Computed values

Task: estimate the r2SCAN+rVV10//rev-vdW-DF2 result for the reaction Mo(H2O)(NH2)* → Mo(NH2)* + H2O* on Mo/N-terminated β-Mo2N(001) (remark: the same calculation in rev-vdW-DF2 missed its lab check; the saddle is mainly another motion than the bond's breaking).
Answer: Ea from the adsorbed reactant 0.65 eV

Q: What does r2SCAN+rVV10//rev-vdW-DF2 give for SiHBr* → SiH* + Br* on the Si-terminated tetragonal MoSi2(112) surface (remark: the same calculation in rev-vdW-DF2 missed its lab check)?
A: The Ea from the adsorbed reactant is 0.21 eV.

Q: What does rev-vdW-DF2 give for RhCl(PF3)* → RhCl* + PF3* over the Si-terminated (011) facet of RhSi (MnP-type structure, b < a < c) (remark: this method missed its lab check; a much lower path may exist)?
A: The Ea from the adsorbed reactant is 1.49 eV.

Q: What does RPBE//rev-vdW-DF2 give for the reaction TiCpCl* → TiCl* + (Cp)* on Al-terminated γ-TiAl(110) (remark: may include the slab's own magnetism; the saddle has no imaginary mode on a rigid slab)?
A: The Ea from the adsorbed reactant is 1.64 eV.

Q: What does optB88-vdW//rev-vdW-DF2 give for the reaction Rh(acac)(CO)2* → Rh(CO)2* + acac* on Rh(111) precovered with 3.8 NH per nm² (1.57 nm² cell, acac: acetylacetonate) (remark: the same calculation in rev-vdW-DF2 missed its lab check on clean surfaces' barriers)?
A: The Ea from the adsorbed reactant is 0.99 eV, the transition-state level on the energy profile, with the gas-phase reactant as zero is -1.92 eV and the TS energy shift, covered minus clean surface, gas-referenced is 0.37 eV.

Q: What does RPBE//rev-vdW-DF2 give for the dissociation step *Al(CH3)F → *AlF + *CH3 on the (110) facet of RhAl terminated by both Al and Rh?
A: The Ea from the adsorbed reactant is 0.82 eV.

Task: estimate the optB88-vdW//rev-vdW-DF2 result for the reaction PhMe* → cyclo[C(CH2)CHCHCHCHCH]* + H* on Mo(110) (remark: the same calculation in rev-vdW-DF2 missed its lab check).
Answer: Ea from the adsorbed reactant 0.28 eV and transition-state level on the energy profile, with the gas-phase reactant as zero -2.11 eV

Q: What does rev-vdW-DF2 give for the reaction cyclo[CH(SiCl)CHCHCHCH]* → (Cp)* + SiCl* on Si-terminated TaSi2(10-12) (remark: this method missed its lab check)?
A: The Ea from the adsorbed reactant is 0.70 eV.

Task: estimate the rev-vdW-DF2 result for CH2CHCHCHO* → CH2CHCHCO* + H* on Ir(211) (remark: this method missed its lab check).
Answer: Ea from the adsorbed reactant 0.78 eV

Q: What does optB88-vdW//rev-vdW-DF2 give for the reaction Ru(cymene)(chd)* → Ru(cyclo[C(CH(CH3)2)CHCHC(CH2)CHCH])(chd)* + H* on Ru(0001) precovered with 10.1 H per nm² (1.59 nm² cell, chd: 1,3-cyclohexadiene, cymene: p-cymene) (remark: the same calculation in rev-vdW-DF2 missed its lab check on clean surfaces' barriers; the search may have missed a lower arrangement of the layer)?
A: The Ea from the adsorbed reactant is 0.44 eV and the TS energy shift, covered minus clean surface, gas-referenced is 0.38 eV.

Task: estimate the optB88-vdW//rev-vdW-DF2 result for the reaction AlH2Cl* → AlH2* + Cl* on Al-terminated Al3Ti(110) (remark: the same calculation in rev-vdW-DF2 missed its lab check).
Answer: Ea from the adsorbed reactant 0.31 eV and transition-state level on the energy profile, with the gas-phase reactant as zero -1.52 eV

Task: estimate the optB88-vdW//rev-vdW-DF2 result for the reaction Sc(Cp)* → Sc* + (Cp)* on Sc/Si-terminated ScSi(010) (axes c < a < b) (remark: the same calculation in rev-vdW-DF2 missed its lab check; the program warned about an electronic state; DFT didn't follow the whole path).
Answer: Ea from the adsorbed reactant 1.14 eV

Task: estimate the optB88-vdW//rev-vdW-DF2 result for the reaction SiCl2CH3* → SiClCH3* + Cl* on Co/Si-terminated CoSi(100) (remark: the same calculation in rev-vdW-DF2 missed its lab check; the top lies below the separated reactants or products).
Answer: Ea from the adsorbed reactant 0.14 eV

Task: estimate the rev-vdW-DF2 result for the reaction CH3F* → CH3* + F* on Si-terminated PtSi(011) (axes b < a < c) (remark: this method missed its lab check).
Answer: Ea from the adsorbed reactant 0.35 eV and transition-state level on the energy profile, with the gas-phase reactant as zero 0.14 eV

Q: What does rev-vdW-DF2 give for the surface reaction CH3NH_ads → CH3_ads + NH_ads on Mo3Si(110), Si termination (remark: this method missed its lab check)?
A: The Ea from the adsorbed reactant is 1.93 eV.

Q: What does optB88-vdW//rev-vdW-DF2 give for the reaction AlCpCl2* → AlCpCl* + Cl* on Al/Sc-terminated Al3Sc(111) (remark: the same calculation in rev-vdW-DF2 missed its lab check)?
A: The Ea from the adsorbed reactant is 0.13 eV and the transition-state level on the energy profile, with the gas-phase reactant as zero is -1.91 eV.